Simulation summary

Task: estimate the hybrid DFT (HSE06) result for oxygen vacancy in TaN(001)/amorphous SiO2/TaN(001) capacitor stack with 4.0 nm⁻² of additional oxygen (8.0 Å from the electrode's outer plane at interface 2, in the amorphous SiO2, at a site bonded to 2 Si, 8.0×10¹³ per cm²) (remark: one site in one model; in the electrode's N vacancy, the O ends in a void beside the site; not checked against measurements).
Answer: ΔE_scav for O from this site to an interstitial position in the bulk-like part of the electrode (< 0 favourable) 4.53 eV and O scavenging energy with this site's O substituting at an already empty N site in the electrode (negative = energy gain) 4.20 eV